Simulation summary

Task: estimate the r2SCAN molecular dynamics result for one impact of a neutral 25 eV He atom on Si(100)-(2×1):Cl with one Cl per dimer Si atom (normal incidence, aim point 0.1 Å from the highest-lying Si, line–atom distances 0.75 Å (Cl, 1.9 Å above top) and 0.10 Å (Si, at top), 0 K slab, depth = distance below the highest host atom, negative when above) (remark: one trajectory, not a mean).
Answer: nearest-neighbor distance dNN of the projectile at 61.6 fs 3.02 Å